LiAlSe2 (I-42d), (110) surface, 10.3 Å film by HSEsol -> ionization energy 6.80 eV
tetragonal CsAuBr3 perovskite (I4/mmm) by PET-MAD-S 1.6 (machine-learned potential) -> volume 34.8 Å³/atom
Li2CeN2 (P-3m1), (10-11) surface, 8.0 Å film by r2SCAN meta-GGA -> surface energy 0.76 J/m2
Ga2GeO5 (Pnnm) by HSE06 hybrid DFT -> formation energy -1.87 eV/atom
trilayer nickelate La4Ni3O8, lithium substitutional on nickel (site 1 of 2), substituted fraction x = 1/6 by PBEsol+DMFT -> largest lasting moment of a d shell in the paramagnet 1.706 μB, largest instantaneous moment of a d shell 1.815 μB
monoclinic GdNbO4, gold substitutional on niobium, substituted fraction x = 1/4 by MACE-MPA-0 (machine-learned potential) -> substitution energy 11.49 eV
Sr7TaO8 (I4/mmm), dopants far apart by MACE-MPA-0 (machine-learned potential) -> interaction energy of the pair (negative for attraction) 0.626 eV
Y5ScAl4 (P4/mmm) by r2SCAN meta-GGA -> lattice constant a 3.619 Å, lattice constant c 18.76 Å
Mg3PdCu (100) (Cmcm), slab thickness = 6.7 Å by HSE06 hybrid DFT (remark: doubtful) -> density of states within about 0.2 eV of the Fermi level 0.307 states/eV per atom
LaIrRhO6 (P312) by SOGGA (remark: not the ground state) -> density of states within about 0.4 eV of the Fermi level 0.611 states/eV per atom, spin polarisation near the Fermi level -11.64 %, largest spin moment on one atom 0.999 μB, energy of mixing from LaIr2O6 and LaRh2O6 in the P-31m structure -16.77 meV/atom
AgBGeO4 (I-4) by r2SCAN meta-GGA (remark: doubtful) -> hole mass (harmonic mean over directions) 3.283 m_e
Pb2Ca2SbBiS (I4mm) by TASK -> hole mass (harmonic mean over directions) 0.403 m_e
LaCe2Sn3Bi6 (C2/m) by rMS-RPBEl (remark: doubtful: it includes the strain energy of another functional's geometry) -> energy of mixing from LaSnBi2 and CeSnBi2 in the P4/mmm structure -0.187 meV/atom
rhombohedral Sb, substitutional hafnium, substituted fraction x = 1/54 by r2SCAN meta-GGA -> substitution energy 0.79 eV
NiTe (11-20) (R3m), slab thickness = 20.7 Å by optB88-vdW -> density of states within about 0.2 eV of the Fermi level 0.598 states/eV per atom
La3RuIn, film with its surfaces parallel to the (10-10) planes, ~13 Å thick, indexed on the ordered crystal's axes, outermost La replaced by Lu by BLYP -> density of states within about 0.2 eV of the Fermi level 0.850 states/eV per atom
Sc2Ni3Ge (P63/mmc) by TM -> density of states within about 0.4 eV of the Fermi level 0.616 states/eV per atom
Au5Zn2Al2 (C2/m) by r2SCAN+SOC -> density of states within about 0.2 eV of the Fermi level 0.247 states/eV per atom
Y2CuGa (110) (P4/mmm), slab thickness = 12.1 Å by mBEEF -> work function 3.54 eV
Sc4InGaN2 (P-6m2), neutral vacancy on the indium sublattice, simulation box of 32 atoms by r2SCAN meta-GGA -> mean outward shift of the defect site's first shell of neighbours 0.006 Å, largest shift of a host atom 0.114 Å
Ba4SnGeP4 (P21) by rMS-RPBEl (remark: doubtful: it includes the strain energy of another functional's geometry) -> energy of mixing from Ba2GeP2 and Ba2SnP2 in the P21/c structure 6.866 meV/atom
SrTiF6 (Fm-3m) by HISS -> computed band gap 8.27 eV
InAl3As2Sb2 (11-20) (R3m), slab thickness = 4.3 Å by HSE06 hybrid DFT -> computed smallest direct gap 2.341 eV
Cd3Zn2Se2Te3 (Cm) by HSE06 hybrid DFT -> computed widest gap near the Fermi level 1.220 eV, computed gap between filled and empty levels 1.220 eV